Simulation summary

Rh5Zn4Si(110) surface [P4/mmm, tetragonal], film thickness 6.2 Å by DFT-r2SCAN → electron work function 4.9 eV
Co3PtNi2 [C2/m] by r2SCAN+rVV10 → magnetic moment 1.2 μB per atom
RhTeBr [C2/m, monoclinic], ultrathin sheet, N = 2 layers by rVV10 → E_vac − E_CBM 4.7 eV
ThCuAsO(100) surface [P4/nmm, tetragonal], film thickness 7.9 Å by DFT-HSE06 → calculated Eg 0.4 eV